In-substituted wurtzite Al0.83Sc0.17N (8.33% cation-site substitution) (fully relaxed Al36Sc8In4N48 supercell, one special quasi-random structure) was studied in LDA (remark: the same calculation in r2SCAN+rVV10 missed its lab check), where its high-frequency dielectric constant perpendicular to the c axis equals 5.12 and its out-of-plane optical dielectric constant (parallel to c) equals 5.38.

Within r²SCAN+rVV10, Ca/Ge co-substituted wurtzite AlN with cation-site fractions of 12.5% Ca and 12.5% Ge (fully relaxed Al36Ca6Ge6N48 supercell, one special quasi-random structure) (remark: this method missed its lab check) is found to have a high-frequency dielectric constant perpendicular to the c axis of 4.58 and an out-of-plane optical dielectric constant (parallel to c) of 4.71.

Be/Ge co-substituted wurtzite AlN with cation-site fractions of 12.5% Be and 12.5% Ge (fully relaxed Al36Be6Ge6N48 supercell, one special quasi-random structure) was studied in HSE06 (remark: the same calculation in r2SCAN+rVV10 missed its lab check), where its high-frequency dielectric constant perpendicular to the c axis equals 4.32 and its out-of-plane optical dielectric constant (parallel to c) equals 4.52.

wurtzite GaN with Mg on 8.33% of the cation sites and Ta on 4.17% of the cation sites (stress-free, one quasi-random Ga42Mg4Ta2N48 cell) was studied in PBEsol (remark: the same calculation in r2SCAN+rVV10 missed its lab check), where its high-frequency dielectric constant perpendicular to the c axis equals 5.92 and its out-of-plane optical dielectric constant (parallel to c) equals 6.14.

Sc-substituted wurtzite GaN (33.3% cation-site substitution) ((0001) thin film under +3% biaxial strain, one quasirandom Ga32Sc16N48 supercell) was studied in r2SCAN (remark: the same calculation in r2SCAN+rVV10 missed its lab check), where its high-frequency dielectric constant perpendicular to the c axis equals 5.91 and its out-of-plane optical dielectric constant (parallel to c) equals 6.05.

Within LDA, Ca/Si co-substituted wurtzite AlN with cation-site fractions of 8.33% Ca and 8.33% Si ((0001) thin film under +3% biaxial strain, one quasirandom Al40Ca4Si4N48 supercell) (remark: the same calculation in r2SCAN+rVV10 missed its lab check) is found to have a high-frequency dielectric constant perpendicular to the c axis of 4.73 and an out-of-plane optical dielectric constant (parallel to c) of 4.88.

Zn/Hf co-substituted wurtzite AlN with cation-site fractions of 25% Zn and 25% Hf (fully relaxed Al24Zn12Hf12N48 supercell, one special quasi-random structure) was studied in LDA (remark: the same calculation in r2SCAN+rVV10 missed its lab check), where its high-frequency dielectric constant perpendicular to the c axis equals 5.97 and its out-of-plane optical dielectric constant (parallel to c) equals 6.27.

La-substituted wurtzite Al0.67Sc0.33N (16.7% cation-site substitution) ((0001) thin film under +3% biaxial strain, one quasirandom Al24Sc16La8N48 supercell) was studied in LDA (remark: the same calculation in r2SCAN+rVV10 missed its lab check), where its high-frequency dielectric constant perpendicular to the c axis equals 6.43 and its out-of-plane optical dielectric constant (parallel to c) equals 6.70.

Gd-substituted wurtzite Al0.67Sc0.33N (8.33% cation-site substitution) (fully relaxed Al28Sc16Gd4N48 supercell, one special quasi-random structure) was studied in HSE06 (remark: the same calculation in r2SCAN+rVV10 missed its lab check), where its high-frequency dielectric constant perpendicular to the c axis equals 4.99 and its out-of-plane optical dielectric constant (parallel to c) equals 5.16.

Within r²SCAN+rVV10, wurtzite AlN with Sc on 27.1% of the cation sites ((0001) film at +1% biaxial strain, one quasi-random Al35Sc13N48 cell) (remark: this method missed its lab check) is found to have a high-frequency dielectric constant perpendicular to the c axis of 4.85 and an out-of-plane optical dielectric constant (parallel to c) of 5.08.

Within r2SCAN, Y-substituted wurtzite GaN (8.33% cation-site substitution) ((0001) thin film under +3% biaxial strain, one quasirandom Ga44Y4N48 supercell) (remark: the same calculation in r2SCAN+rVV10 missed its lab check) is found to have a high-frequency dielectric constant perpendicular to the c axis of 5.84 and an out-of-plane optical dielectric constant (parallel to c) of 5.79.

Within r2SCAN, Nd-substituted wurtzite AlN (4.17% cation-site substitution) (fully relaxed Al46Nd2N48 supercell, one special quasi-random structure) (remark: the same calculation in r2SCAN+rVV10 missed its lab check) is found to have a high-frequency dielectric constant perpendicular to the c axis of 4.40 and an out-of-plane optical dielectric constant (parallel to c) of 4.55.

Be-substituted wurtzite ZnO (25% cation-site substitution) (fully relaxed Zn36Be12O48 supercell, one special quasi-random structure) was studied in r2SCAN (remark: the same calculation in r2SCAN+rVV10 missed its lab check), where its high-frequency dielectric constant perpendicular to the c axis equals 3.85 and its out-of-plane optical dielectric constant (parallel to c) equals 3.93.

Within PBEsol, Sr/Si co-substituted wurtzite AlN with cation-site fractions of 12.5% Sr and 12.5% Si (fully relaxed Al36Sr6Si6N48 supercell, one special quasi-random structure) (remark: the same calculation in r2SCAN+rVV10 missed its lab check) is found to have a high-frequency dielectric constant perpendicular to the c axis of 5.03 and an out-of-plane optical dielectric constant (parallel to c) of 5.12.

Within r2SCAN, Y-substituted wurtzite AlN (16.7% cation-site substitution) ((0001) thin film under -1% biaxial strain, one quasirandom Al40Y8N48 supercell) (remark: the same calculation in r2SCAN+rVV10 missed its lab check) is found to have a high-frequency dielectric constant perpendicular to the c axis of 4.69 and an out-of-plane optical dielectric constant (parallel to c) of 4.84.

Li/Ga co-substituted wurtzite ZnO with cation-site fractions of 25% Li and 25% Ga (fully relaxed Zn24Li12Ga12O48 supercell, one special quasi-random structure) was studied in r2SCAN (remark: the same calculation in r2SCAN+rVV10 missed its lab check), where its high-frequency dielectric constant perpendicular to the c axis equals 3.78 and its out-of-plane optical dielectric constant (parallel to c) equals 3.85.

Within PBEsol, Be/Sn co-substituted wurtzite AlN with cation-site fractions of 12.5% Be and 12.5% Sn (fully relaxed Al36Be6Sn6N48 supercell, one special quasi-random structure) (remark: the same calculation in r2SCAN+rVV10 missed its lab check) is found to have a high-frequency dielectric constant perpendicular to the c axis of 5.06 and an out-of-plane optical dielectric constant (parallel to c) of 5.37.

B-substituted wurtzite AlN (16.7% cation-site substitution) (fully relaxed Al40B8N48 supercell, one special quasi-random structure) was studied in PBEsol (remark: the same calculation in r2SCAN+rVV10 missed its lab check), where its high-frequency dielectric constant perpendicular to the c axis equals 4.69 and its out-of-plane optical dielectric constant (parallel to c) equals 4.90.

La-substituted wurtzite AlN (16.7% cation-site substitution) ((0001) thin film under -2% biaxial strain, one quasirandom Al40La8N48 supercell) was studied in LDA (remark: the same calculation in r2SCAN+rVV10 missed its lab check), where its high-frequency dielectric constant perpendicular to the c axis equals 5.58 and its out-of-plane optical dielectric constant (parallel to c) equals 5.76.

Within r²SCAN+rVV10, wurtzite AlN with Mg on 4.17% of the cation sites and O on 4.17% of the anion sites (stress-free, one quasi-random Al46Mg2N46O2 cell) (remark: this method missed its lab check) is found to have a high-frequency dielectric constant perpendicular to the c axis of 4.14 and an out-of-plane optical dielectric constant (parallel to c) of 4.33.

Mg/Hf co-substituted wurtzite AlN with cation-site fractions of 16.7% Mg and 16.7% Hf ((0001) thin film under -3% biaxial strain, one quasirandom Al32Mg8Hf8N48 supercell) was studied in PBEsol (remark: the same calculation in r2SCAN+rVV10 missed its lab check), where its high-frequency dielectric constant perpendicular to the c axis equals 5.21 and its out-of-plane optical dielectric constant (parallel to c) equals 5.49.

Within PBEsol, wurtzite GaN with Ca on 8.33% of the cation sites and Si on 8.33% of the cation sites ((0001) film at -2% biaxial strain, one quasi-random Ga40Ca4Si4N48 cell) (remark: the same calculation in r2SCAN+rVV10 missed its lab check) is found to have a high-frequency dielectric constant perpendicular to the c axis of 5.72 and an out-of-plane optical dielectric constant (parallel to c) of 6.06.

Within LDA, Mg/Ge co-substituted wurtzite GaN with cation-site fractions of 25% Mg and 25% Ge (fully relaxed Ga24Mg12Ge12N48 supercell, one special quasi-random structure) (remark: the same calculation in r2SCAN+rVV10 missed its lab check) is found to have a high-frequency dielectric constant perpendicular to the c axis of 5.56 and an out-of-plane optical dielectric constant (parallel to c) of 5.75.

B-substituted wurtzite Al0.75Sc0.25N (4.17% cation-site substitution) (fully relaxed Al34Sc12B2N48 supercell, one special quasi-random structure) was studied in HSE06 (remark: the same calculation in r2SCAN+rVV10 missed its lab check), where its high-frequency dielectric constant perpendicular to the c axis equals 4.66 and its out-of-plane optical dielectric constant (parallel to c) equals 4.87.

Within LDA, Sr/Si co-substituted wurtzite AlN with cation-site fractions of 4.17% Sr and 4.17% Si (fully relaxed Al44Sr2Si2N48 supercell, one special quasi-random structure) (remark: the same calculation in r2SCAN+rVV10 missed its lab check) is found to have a high-frequency dielectric constant perpendicular to the c axis of 4.61 and an out-of-plane optical dielectric constant (parallel to c) of 4.79.

Within LDA, Mg/Si co-substituted wurtzite GaN with cation-site fractions of 16.7% Mg and 16.7% Si ((0001) thin film under 0% biaxial strain, one quasirandom Ga32Mg8Si8N48 supercell) (remark: the same calculation in r2SCAN+rVV10 missed its lab check) is found to have a high-frequency dielectric constant perpendicular to the c axis of 5.31 and an out-of-plane optical dielectric constant (parallel to c) of 5.49.

Within HSE06, Zn/Ti co-substituted wurtzite GaN with cation-site fractions of 8.33% Zn and 8.33% Ti (fully relaxed Ga40Zn4Ti4N48 supercell, one special quasi-random structure) (remark: the same calculation in r2SCAN+rVV10 missed its lab check) is found to have a high-frequency dielectric constant perpendicular to the c axis of 5.35 and an out-of-plane optical dielectric constant (parallel to c) of 5.60.

Within r²SCAN+rVV10, wurtzite Al0.67Sc0.33N with Zn on 6.25% of the cation sites and compensating vacancies on 2.08% of the N sites (stress-free, one quasi-random Al29Sc16Zn3N47 cell) (remark: this method missed its lab check) is found to have a high-frequency dielectric constant perpendicular to the c axis of 5.14 and an out-of-plane optical dielectric constant (parallel to c) of 5.42.

wurtzite AlN with Ca on 8.33% of the cation sites and Zr on 8.33% of the cation sites (stress-free, one quasi-random Al40Ca4Zr4N48 cell) was studied in r2SCAN (remark: the same calculation in r2SCAN+rVV10 missed its lab check), where its high-frequency dielectric constant perpendicular to the c axis equals 4.66 and its out-of-plane optical dielectric constant (parallel to c) equals 4.88.

ZnO in the B4 (wurtzite) structure ((0001)-oriented film, +1% biaxial strain) was studied in r2SCAN (remark: the same calculation in r2SCAN+rVV10 missed its lab check), where its high-frequency dielectric constant perpendicular to the c axis equals 4.36 and its out-of-plane optical dielectric constant (parallel to c) equals 4.38.

Within r²SCAN+rVV10, La-substituted wurtzite AlN (8.33% cation-site substitution) ((0001) thin film under -1% biaxial strain, one quasirandom Al44La4N48 supercell) (remark: this method missed its lab check) is found to have a high-frequency dielectric constant perpendicular to the c axis of 4.66 and an out-of-plane optical dielectric constant (parallel to c) of 4.83.

Within r2SCAN, Ca/Si co-substituted wurtzite GaN with cation-site fractions of 8.33% Ca and 8.33% Si (fully relaxed Ga40Ca4Si4N48 supercell, one special quasi-random structure) (remark: the same calculation in r2SCAN+rVV10 missed its lab check) is found to have a high-frequency dielectric constant perpendicular to the c axis of 5.37 and an out-of-plane optical dielectric constant (parallel to c) of 5.52.